With GGA-PBEsol, we obtain for Y$_{2}$Ga in #140 a (ρλ)_ab of 16.18 10⁻¹⁶ Ω m², a ρ$_{0}$ × λ (∥ c) of 12.18 10⁻¹⁶ Ω m² and a Poisson's ratio (Hill) of 0.371. Calculations on TiCoAl in #107 (uniaxial [001] strain of -1.5%) with r²SCAN yield a (ρλ)_ab of 12.35 10⁻¹⁶ Ω m² and a ρ$_{0}$ × λ (∥ c) of 14.24 10⁻¹⁶ Ω m². Calculations on MoZn$_{3}$ in #123 with r²SCAN yield a (ρλ)_ab of 8.438 10⁻¹⁶ Ω m² and a ρ$_{0}$ × λ (∥ c) of 11.41 10⁻¹⁶ Ω m². Calculations on V$_{3}$Si in #123 with GGA-PBEsol yield a (ρλ)_ab of 10.49 10⁻¹⁶ Ω m² and a ρ$_{0}$ × λ (∥ c) of 9.076 10⁻¹⁶ Ω m². With r2SCAN+D3(BJ)-ATM, we obtain for BaZnCu in #187 a (ρλ)_ab of 12.75 10⁻¹⁶ Ω m² and a ρ$_{0}$ × λ (∥ c) of 15.99 10⁻¹⁶ Ω m². Calculations on Ta$_{2}$W$_{2}$Ag in #139 with GGA-PBEsol yield a (ρλ)_ab of 9.555 10⁻¹⁶ Ω m², a ρ$_{0}$ × λ (∥ c) of 19.83 10⁻¹⁶ Ω m², a Poisson's ratio (Hill) of 0.396, an isotropic aggregate V$_{P}$ of 4.165 km/s, an aggregate shear-wave velocity V$_{S}$ of 1.728 km/s and a Debye temperature from elastic constants of 227.4 K. Calculations on TiRhZn in #99 with GGA-PBEsol yield a (ρλ)_ab of 14.38 10⁻¹⁶ Ω m², a ρ$_{0}$ × λ (∥ c) of 188.1 10⁻¹⁶ Ω m², a Poisson's ratio (Hill) of 0.310, an isotropic aggregate V$_{P}$ of 5.472 km/s, an aggregate shear-wave velocity V$_{S}$ of 2.872 km/s and a Debye temperature from elastic constants of 394.4 K. With r²SCAN, we obtain for HfPdAl$_{2}$ in #123 (with the lattice vectors of HfPdGa$_{2}$) a (ρλ)_ab of 12.13 10⁻¹⁶ Ω m² and a ρ$_{0}$ × λ (∥ c) of 11.93 10⁻¹⁶ Ω m².